* HfZr2TiN4 in Fmmm: MS2 N(E) within ~0.4 eV of E_F 0.347 states/eV per atom
* Li₂PbMgP₂O₈ in P3̄, +1.6% [112̄0] uniaxial strain: DFT-PBE energy relative to the unstrained structure 1.077 meV/atom, tension-positive uniaxial stress 1.966 GPa